Zn5Cu4 [I4/mmm], at 12 GPa by r2SCAN+D3(BJ) → volume 11.5 Å³ per atom
MgZn2S3 [I-4m2], at 2 GPa by r²SCAN → volume 20.0 Å³ per atom
MgZnO2 [P63mc] by rigid-ion Morse (force field) → volume 11.9 Å³ per atom
Hf2S [P63/mmc], (0001)-plane biaxial strain: +0.75% by GGA-PBEsol → volume 19.0 Å³ per atom